Simulation summary

amorphous Ga2O3, Ga atom (neighbours O at 1.85, 1.85, 1.88 and 1.90 Å; nearest metal Ga at 2.95 Å; 4.99 Å from the defect) at an O vacancy (charge +1; the missing O was bonded to 3 Ga; nearest metals Ga at 1.7 Å, Ga at 2.1 Å, Ga at 2.4 Å, Ga at 3.2 Å and Ga at 3.4 Å); LAK on r2SCAN geometries (remark: not checked against measurements; a learned potential made the glass; the isotropic part lacks core polarization; this form is never the stable one in HSE06); ⁶⁹Ga isotropic HFC constant: 104 MHz; gallium-69 principal hyperfine value of least magnitude: 101 MHz; ⁶⁹Ga hyperfine tensor eigenvalue of second-largest magnitude: 101 MHz; principal ⁶⁹Ga hyperfine coupling constant of largest magnitude: 110 MHz